rhombohedral NiBr$_{2}$(0001) contacted by A15 Nb$_{3}$Au(111)
functional: r2SCAN+rVV10 with HSE06 band edges
remark: this method failed a lab check: a barrier's change between two metals on one substrate
electron barrier: 1.05 eV
hole barrier: 2.23 eV